| compound | symmetry | method | result |
|---|---|---|---|
| BiRh2As | No. 31 | DFT (r2SCAN) | logarithmic mean energy of the phonons that couple in r2SCAN 10.6 meV; London penetration depth without defects in r2SCAN 81 nm; coherence length without defects in r2SCAN 253 nm; spread of the superconducting gap over the Fermi surface in r2SCAN 54 %; product of λ and the phonons' mean square energy in r2SCAN 100 meV² |
| Tl3Sb | No. 167 | DFT (r2SCAN) | logarithmic mean energy of the phonons that couple in r2SCAN 4.0 meV; London penetration depth without defects in r2SCAN 72 nm; coherence length without defects in r2SCAN 97 nm; spread of the superconducting gap over the Fermi surface in r2SCAN 32 %; product of λ and the phonons' mean square energy in r2SCAN 34 meV² |
| Au2Ra | No. 191 | DFT (r2SCAN) | logarithmic mean energy of the phonons that couple in r2SCAN 6.0 meV; product of λ and the phonons' mean square energy in r2SCAN 13 meV² |
| In2Ru2LaB | No. 123 | DFT (r2SCAN) | logarithmic mean energy of the phonons that couple in r2SCAN 12.5 meV; product of λ and the phonons' mean square energy 73 meV² |
| In3Ni2 | No. 164 | DFT (r2SCAN) | logarithmic mean energy of the phonons that couple in r2SCAN 14.5 meV; product of λ and the phonons' mean square energy in r2SCAN 44 meV² |
| PbPd3 | No. 139 | DFT (r2SCAN) | logarithmic mean energy of the phonons that couple in r2SCAN 9.6 meV; product of λ and the phonons' mean square energy 27 meV² |
| TlLi3 | No. 225 | DFT (r2SCAN) | logarithmic mean energy of the phonons that couple in r2SCAN 9.6 meV; London penetration depth without defects in r2SCAN 37 nm; coherence length without defects in r2SCAN 491 nm; spread of the superconducting gap over the Fermi surface in r2SCAN 23 %; product of λ and the phonons' mean square energy in r2SCAN 254 meV²; thermodynamic critical field at 0 K 14 mT |
| Ru4YCaSi4 | No. 123 | DFT (r2SCAN) | logarithmic mean energy of the phonons that couple in r2SCAN 21.8 meV; product of λ and the phonons' mean square energy in r2SCAN 255 meV² |
| Zn3Ru | No. 194 | DFT (r2SCAN) | logarithmic mean energy of the phonons that couple in r2SCAN 11.3 meV; London penetration depth without defects in r2SCAN 50 nm; coherence length without defects in r2SCAN 965 nm; product of λ and the phonons' mean square energy 90 meV² |
| Cu3Tl2Al8Pb2 | I4/mmm | DFT (r2SCAN) | logarithmic mean energy of the phonons that couple in r2SCAN 6.1 meV; London penetration depth without defects in r2SCAN 49 nm; coherence length without defects in r2SCAN 402 nm; spread of the superconducting gap over the Fermi surface in r2SCAN 109 %; product of λ and the phonons' mean square energy in r2SCAN 166 meV² |
| 1H-AlCaSi | - | DFT (r2SCAN) | logarithmic mean energy of the phonons that couple in r2SCAN 10.8 meV; London penetration depth without defects in r2SCAN 62 nm; coherence length without defects in r2SCAN 95 nm; spread of the superconducting gap over the Fermi surface in r2SCAN 63 %; product of λ and the phonons' mean square energy in r2SCAN 230 meV² |
| 1T-CoTe2 | - | DFT (r2SCAN) | logarithmic mean energy of the phonons that couple in r2SCAN 10.8 meV; London penetration depth without defects in r2SCAN 54 nm; coherence length without defects in r2SCAN 814 nm; product of λ and the phonons' mean square energy in r2SCAN 117 meV² |